DFT results

At the PBEsol + harmonic transition-state theory on rescaled r2SCAN geometries and vibrations level, P interstitial migration in cobalt disilicide (CoSi2) (Fm-3m) (stable configuration: substitutional P on the Co sublattice plus the ejected Co atom) (remark: not checked against measurements; most of the impurity would be trapped at vacancies, so a measured diffusivity would be lower; reaching this path from the most stable site may cost more) shows a log10 of the diffusion coefficient in m²/s at 100 °C of -42.1, a log10 of the diffusion coefficient in m²/s at 400 °C of -26.3, a log10 of the diffusion coefficient in m²/s at 800 °C of -18.9, an activation energy for diffusion from the Arrhenius slope at 400 °C of 2.64 eV and a base-10 logarithm of the Arrhenius prefactor for diffusion in m²/s at 400 °C of -6.5.
According to ωB97M-V/SMD//B3LYP-D4, Zr–O bond cleavage in Zr(OH)F2-OZr(OH)3 (a cluster model of ZrO2) by HF together with H3O⁺ in aqueous solution (extra explicit H2O: 3, etchant: 1 mol/L, preassociated, pathway: metal binds incoming ligand first) (remark: this method missed its lab check; the metal has fewer neighbors than in many solids, so may react far more easily than its film; the metal may hold too few waters; ωB97M-V's barriers on metals are below measured ones; forms with a further bridge, which can be much lower, were left out) has a Gibbs free energy of activation ΔG‡ at 25 °C for the greatest climb from the reactants or any previously reached minimum of 54.9 kJ mol⁻¹ and a log₁₀(k_TST/s⁻¹) per bond (25 °C, [preassociated etchant] = 1 M) of 3.2.
According to r2SCAN, Hg_Al at the Σ7 (321)[-111] STGB in fcc Al (one Hg per 0.30 nm² of grain boundary, 0 K tensile test along the boundary normal without Poisson contraction, 52-site bicrystal, smallest width 4.9 Å, boundary separation 14 Å, strain referenced to the pristine bicrystal length, tensile positive) (remark: not fully relaxed) has a stress along the loading direction at 21% strain of 4.4 GPa.
At the r2SCAN on HSE06 geometries level, the B–Fe complex (B_Ga–Fe_Ga) in hexagonal gallium mononitride (charge 0, spin 5/2, about C1 symmetry, nucleus: N with 3 Ga at 1.95 Å and 1 Fe at 1.96 Å, 1.96 Å from the atom with the most spin) (remark: in a test radical the isotropic part was over 25% off the all-electron value) shows a ¹⁴N isotropic hyperfine coupling constant of 6.62 MHz and a dipolar hyperfine coupling T of ¹⁴N (A∥ = A_iso + 2T) of 1.06 MHz.
According to r2SCAN, an O atom (bonded to 1 In and 3 Zn; 2.79 Å from the defect) at interstitial H (charge -1; as H on metal; nearest metals Zn at 1.7 Å, In at 2.0 Å, Zn at 2.8 Å, In at 3.3 Å and Zn at 3.4 Å) in a-In–Ga–Zn–O with cation ratio In:Ga:Zn = 1:1:4 (remark: such values missed their lab check; a learned potential made the glass; usually not the lowest form at this charge; the sign means little, as η is near 1) has a C_Q (e²qQ/h) of ¹⁷O of 1.85 MHz and a quadrupolar asymmetry parameter ηQ of 0.99.
According to PBEsol + Landauer transport, Σ3 (111)[1-10] symmetric tilt grain boundary of CsCl-structured RuAl with substitutional Zn on Ru sites (segregant areal density 1.62 nm^-2) (remark: the same calculation in r2SCAN missed its lab check on pure metals' clean boundaries; may not be converged) has a segregation-induced change in GB specific resistance of 0.34 fΩ m², a specific resistance of 1.84 fΩ m², an average probability of electron reflection of 71.8 % and a conductance per area from the Landauer formula of 0.3913 ×10¹⁵ S/m².
According to LAK on r2SCAN geometries, an O atom (bonded to 1 Ga and 2 Zn; 2.98 Å from the defect) at an O vacancy holding one H (charge -1; as H on metal; the missing O was bonded to 1 Ga and 3 Zn; nearest metals Ga at 1.6 Å, Zn at 1.8 Å, Zn at 2.1 Å, Zn at 2.7 Å and Ga at 3.2 Å) in amorphous Ga-Zn mixed oxide with a molar Ga-to-Zn ratio of 1:5 (remark: such values missed their lab check; a learned potential made the glass; metals trap two of the electrons, and in HSE06 such forms are almost never as stable as charge +1) has a C_Q (e²qQ/h) of ¹⁷O of 4.33 MHz.
According to LAK on r2SCAN geometries, a Zn atom (bonded to 4 O; to 5 O without the defect; 2.58 Å from the defect) at an O vacancy with one H 4.0 Å away (charge -1; as H on metal; the missing O was bonded to 2 Ga and 2 Zn; the metals nearest to the vacant site are Ga at 1.3 Å, Zn at 1.8 Å, Zn at 2.0 Å, Zn at 3.1 Å and Ga at 3.6 Å) in a-In–Ga–Zn–O with cation ratio In:Ga:Zn = 1:3:6 (remark: such values missed their lab check; a learned potential made the glass; metals trap two of the electrons, and in HSE06 such forms are almost never as stable as charge +1; includes a lasting rearrangement of the glass) has a ⁶⁷Zn quadrupolar coupling constant C_Q of 30.2 MHz.
According to rev-vdW-DF2//r2SCAN+rVV10, the reaction Hf(NH2)3* + Cl* → Hf vacancy + HfCl(NH2)3(g) at a top Hf atom (originally bonded to 4 O and 3 Cl) on chlorinated monoclinic HfO2(-111) surface at a Cl coverage of 9.2 nm⁻² (1.31 nm² surface cell) (remark: not checked against measurements; includes the strain of a crowded layer; may include a rearrangement of the surface) has a desorption energy (E_des) of the etch product of 3.34 eV.
According to PBE0-D3(BJ)/SMD//B3LYP-D4, the acid hydrolysis of the Si–Br bond in Si(SiH3)3–Br (a cluster model of halogen-etched silicon) by H3O⁺ in aqueous solution (without additional explicit water molecules, etchant 1 mol L⁻¹, direct path (no adduct)) (remark: this method missed its lab check; the change with temperature is unreliable; with so few waters the barrier may be far off) has a log10 k (Eyring, per bond, k in s⁻¹, 80 °C, 1 M etchant) of -17.2 and a log10 k (Eyring, per bond, k in s⁻¹, 160 °C, 1 M etchant) of -12.8.
At the rev-vdW-DF2 level, COOH adsorbed on Ir(211) precovered with 1.6 (MeCp) per nm² (1.82 nm² cell) (remark: this method missed its lab check on clean surfaces) shows a formation energy w.r.t. H2O(g) + CH4(g) + H2(g) of 0.60 eV.
At the PBEsol level, rutile TiO2 with 1 Ti replaced by Zn and 1 by W in a supercell of 16 formula units (lowest-energy configuration found, zero stress, Fmm2, ideal rutile axes a ≤ b) (remark: the same calculation in r2SCAN+rVV10 missed its lab check; the cell is polar, so this may be a frozen ferroelectric's response; its symmetry isn't settled; undoped rutile TiO2 comes out much too soft) shows an a-axis soft-mode frequency of -9 cm^-1, a frequency of the b-polarised soft phonon of -9 cm^-1, a wavenumber of the soft transverse optical phonon polarised along c of 47 cm^-1, a Δε_soft/ε_ion along a of 0.94, a Δε_soft/ε_ion along b of 0.94 and a ratio of the soft-mode dielectric strength to the ionic permittivity along c of 0.61.
At the r2SCAN on HSE06 geometries level, the Si–W complex (Si_Hf–W_Hf) in ordered Hf0.5Zr0.5O2 (Pc) (polar orthorhombic phase, Hf and Zr in alternate (001) planes, charge 0, spin 1, about C1 symmetry, nucleus: Zr with 7 O at 2.06 to 2.26 Å, 3.35 Å from the atom with the most spin) (remark: hardly checked against measurements for such a metal; the isotropic part is numerically unsure by about 3 MHz; the isotropic part lacks core polarization; in a test radical the isotropic part was over 25% off the all-electron value) shows a ⁹¹Zr Fermi contact term A_iso of -7.71 MHz.
At the r2SCAN with HSE06 band edges level, Ce on Ti's site in tetragonal PbTiO3 (P4mm) (in the growth that favours it most, with chemical potentials relative to the elements of -6.18 eV for Ce and -5.26 eV for Ti) (remark: not checked against measurements) shows a defect formation energy at the valence band maximum (q = +2) of 1.29 eV, a defect formation energy at the valence band maximum (q = 0) of 1.38 eV, a defect formation energy at the valence band maximum (q = -1) of 3.59 eV and a defect formation energy with EF halfway between the VBM and CBM of 1.38 eV.
At the PBE0-D3(BJ)/SMD//B3LYP-D4 with no outer waters level, the aqueous conversion of [La(C6H5O2)(H2O)8]²⁺ (tricapped trigonal prismatic, singlet, ligand bound by 1 phenolic O, protonated at phenolic O) to [La(C6H5O2)(H2O)6]²⁺ (dodecahedral, singlet, ligand bound by 1 phenolic O and 1 phenolic OH, protonated at coordinated phenolic O) (balanced by liquid water; ligand, in any protonation state: catecholate) (remark: not checked against measurements) shows a ΔG⦵ at 25 °C of -22.1 kJ mol⁻¹.
At the r2SCAN on r2SCAN+rVV10 geometries level, one H2 molecule in Hf2Si2O5N2 glass (at one cell's bottleneck, in a ring of 3 Hf, 2 Si, 1 N and 4 O atoms, centred 1.57 Å from the nearest atom of the undisturbed glass, closest contact H to O 1.69 Å) (remark: not checked against measurements; a learned potential made the glass; bonds of the glass change) shows an Ea for permeation (highest transition state on the easiest route through the glass vs. the free gas) of 1.79 eV and a diffusion barrier (highest point on the lowest-barrier path through the glass, relative to the lowest-energy site) of 1.97 eV.
At the r2SCAN level, an O atom (bonded to 3 Ga; 3.56 Å from the defect) at interstitial H (charge +1; as a hydroxyl; nearest metals Ga at 2.3 Å, Ga at 2.5 Å, Ga at 2.6 Å, Ga at 3.0 Å and Ga at 3.2 Å) in amorphous In-Ga mixed oxide with a molar In-to-Ga ratio of 1:5 (remark: such values missed their lab check; a learned potential made the glass) shows a C_Q (e²qQ/h) of ¹⁷O of 5.62 MHz and a quadrupolar asymmetry parameter ηQ of 0.08.
According to PBEsol + non-self-consistent spin-orbit coupling, a free-standing (111) slab, 0.23 nm thick, of platinum (Pt) (Fm-3m) (conduction along [10-1] at 300 K, thickness of 1 atomic plane) (remark: not checked against measurements) has a ballistic conductance per unit width for a Fermi level shift of -0.2 eV of 5.54 G₀/nm and a ballistic conductance per unit width for a Fermi level shift of -0.1 eV of 4.55 G₀/nm.
According to LC-ωPBE-D3(BJ)/SMD//B3LYP-D4, the aqueous cleavage of the Ti-O bond of Ti(OH)3-OTi(OH)3 (a cluster model of TiO2) by H3PO4 (1 further explicit water, etchant at 1 mol/L, an alternative to the lowest path found, a path on which the metal first binds the new group) (remark: this method missed its lab check; the metal has fewer neighbors than in many solids, so may react far more easily than its film; the metal may hold too few waters; ωB97M-V's barriers on metals are below measured ones; forms with a further bridge, which can be much lower, were left out) has a Gibbs free energy of activation ΔG‡ at 25 °C for the greatest climb from the reactants or any previously reached minimum of 47.8 kJ mol⁻¹.
According to r2SCAN+rVV10, a polar Pca2_1 Hf0.5Zr0.5O2(001) slab between the Ti faces of two TiN(111) electrodes shorted together (8 cation planes thick, ordered alloy, rock-salt TiN strained to fit the film, abrupt single-domain model, polarization counted from cubic fluorite, with Ru in place of the metal of the electrode's first plane at its top interface, polarized away from the top interface, planes counted from the interface that the polarization points away from) (remark: not checked against measurements; the film became distorted at an interface) has a mean Bader charge per cation in cation plane 1 of 2.49 e, a mean Bader charge per cation in cation plane 2 of 2.67 e, a mean Bader charge per cation in cation plane 3 of 2.67 e, a mean Bader charge per cation in cation plane 4 of 2.67 e, a mean Bader charge per cation in cation plane 5 of 2.67 e and a mean Bader charge per cation in cation plane 6 of 2.64 e.
At the transition-state theory on HSE06-D3(BJ)//r2SCAN+rVV10 level, the ligand transfer Cl* + Al(CH3)3 → CH3* + AlCl(CH3)2, which hands CH3 to a top La atom (originally bonded to 8 Cl) on LaCl3 surface with (10-10) orientation (1.96 nm² surface cell) (remark: r2SCAN+rVV10 missed its lab check on barriers; a lower path may exist; the products lie above the transition state) shows a log10 of the gas-surface reaction rate per open site in s⁻¹ at 1 Torr and 150 °C, gas phase as the initial state of -6.5, a log10 of the gas-surface reaction rate per open site in s⁻¹ at 1 Torr and 250 °C, gas phase as the initial state of -5.5, a log10 of the gas-surface reaction rate per open site in s⁻¹ at 1 Torr and 350 °C, gas phase as the initial state of -4.7, a log10 of the rate constant (s⁻¹) from the adsorbed state at 150 °C of -4.7, a log10 of the rate constant (s⁻¹) from the adsorbed state at 250 °C of -1.4 and a log10 of the rate constant (s⁻¹) from the adsorbed state at 350 °C of 0.8.
According to PBEsol on HSE06 geometries, the Mg–Mg complex (Mg_Al–Mg_Al) in w-aluminium nitride (charge -1, spin 1/2, about Cs symmetry, nucleus: Mg with 4 N at 2.00 to 2.07 Å, part of the defect, 2.07 Å from the atom with the most spin) has a ²⁵Mg NQCC of 8.41 MHz and a site spin magnetisation (Voronoi-cell integration) of 0.010 electrons.
According to r2SCAN, Nb-doped InGaZnO4 (R3m, 4% of Ga sites, 4.9×10²⁰ cm⁻³) (crystalline, separate Ga and Zn layers, periodic dopants (q = 0, site sym. m), undoped r2SCAN cell, w/o SOC) (remark: the same calculation in HSE06 missed its lab check) has a Burstein–Moss shift ΔEBM (undoped host, rigid bands, same electron concentration) of 1.141 eV, a rigid-band electron optical effective mass of the undoped host at equal carrier density of 0.415 mₑ and a bare plasma frequency ωp of the pristine host under rigid-band n-type doping to the same carrier density of 1.81 eV.
At the HSE06 on r2SCAN geometries level, AlAs (F-43m) with Sn on 3.12% of the Al sites (6.8×10²⁰ cm⁻³) (periodic array of neutral dopants, at the undoped r2SCAN lattice, no spin-orbit coupling) (remark: not checked against measurements; a negative gap means that bands overlap; its carriers are neither clearly free nor bound) shows a theoretical occupied–unoccupied gap of the doped cell on the sampled k-grid of -0.302 eV.